Computed values

At the DFT-r2SCAN level, Mg$_3$Ir$_3$Cu$_2$B (No. 189) shows a states at the Fermi level per eV per atom of its element (Ir 5d) of 0.46, a states at the Fermi level per eV per atom of its element (Cu 3d) of 0.15 and a states at the Fermi level per eV per atom of its element (B 2p) of 0.28.

At the r2SCAN+rVV10 level, SnGe5Te7 (Cmc21) shows a states at the Fermi level per eV per atom of its element (Sn 5s) of 0.19, a states at the Fermi level per eV per atom of its element (Sn 5p) of 0.14, a states at the Fermi level per eV per atom of its element (Ge 4s) of 0.26, a states at the Fermi level per eV per atom of its element (Ge 4p) of 0.11, a states at the Fermi level per eV per atom of its element (Te 5s) of 0.012 and a states at the Fermi level per eV per atom of its element (Te 5p) of 0.63.

According to DFT-r2SCAN, Pd$_2$HfGe (No. 63) has a states at the Fermi level per eV per atom of its element (Pd 4d) of 0.34, a states at the Fermi level per eV per atom of its element (Hf 5d) of 0.85, a states at the Fermi level per eV per atom of its element (Ge 4s) of 0.021 and a states at the Fermi level per eV per atom of its element (Ge 4p) of 0.54.

At the DFT-r2SCAN level, Y4MgRuZn2 (R-3m) shows a states at the Fermi level per eV per atom of its element (Y 4d) of 0.76, a states at the Fermi level per eV per atom of its element (Ru 4d) of 0.30 and a states at the Fermi level per eV per atom of its element (Zn 3d) of 0.010.

At the DFT-r2SCAN level, LaRh$_3$SnB (No. 63) shows a states at the Fermi level per eV per atom of its element (La 5d) of 0.41, a states at the Fermi level per eV per atom of its element (La 4f) of 0.060, a states at the Fermi level per eV per atom of its element (Rh 4d) of 0.29, a states at the Fermi level per eV per atom of its element (Sn 5s) of 0.018, a states at the Fermi level per eV per atom of its element (Sn 5p) of 0.34 and a states at the Fermi level per eV per atom of its element (B 2p) of 0.19.

According to DFT-r2SCAN, Y3Ni2RhIn3 (P-62m) has a states at the Fermi level per eV per atom of its element (Y 4d) of 1.13, a states at the Fermi level per eV per atom of its element (Ni 3d) of 0.51, a states at the Fermi level per eV per atom of its element (Rh 4d) of 0.62, a states at the Fermi level per eV per atom of its element (In 5s) of 0.028 and a states at the Fermi level per eV per atom of its element (In 5p) of 0.83.

At the r2SCAN+U level, Sr2FePdO6 (R-3) shows a states at the Fermi level per eV per atom of its element (Sr 4d) of 0.057, a states at the Fermi level per eV per atom of its element (Fe 3d) of 0.12, a states at the Fermi level per eV per atom of its element (Pd 4d) of 0.97 and a states at the Fermi level per eV per atom of its element (O 2p) of 0.53.

At the DFT-r2SCAN level, HfCuAu$_4$ (No. 12) shows a states at the Fermi level per eV per atom of its element (Hf 5d) of 1.20, a states at the Fermi level per eV per atom of its element (Cu 3d) of 0.19 and a states at the Fermi level per eV per atom of its element (Au 5d) of 0.085.

According to r2SCAN+rVV10, Y$_8$SbAs$_3$Te$_4$ (No. 166) has a states at the Fermi level per eV per atom of its element (Te 5p) of 0.085.

According to DFT-r2SCAN, Y3Zn4Al7 (C2/m) has a states at the Fermi level per eV per atom of its element (Y 4d) of 0.84, a states at the Fermi level per eV per atom of its element (Zn 3d) of 0.017 and a states at the Fermi level per eV per atom of its element (Al 3p) of 0.24.

According to DFT-r2SCAN, tetragonal PrPd₂As₂ (#139) has a states at the Fermi level per eV per atom of its element (Pr 5d) of 0.35, a states at the Fermi level per eV per atom of its element (Pd 4d) of 0.21, a states at the Fermi level per eV per atom of its element (As 4s) of 0.035 and a states at the Fermi level per eV per atom of its element (As 4p) of 0.24.

At the DFT-r2SCAN level, CaCu$_4$Zn$_8$ (No. 139) shows a states at the Fermi level per eV per atom of its element (Ca 3d) of 0.72, a states at the Fermi level per eV per atom of its element (Cu 3d) of 0.091 and a states at the Fermi level per eV per atom of its element (Zn 3d) of 0.007.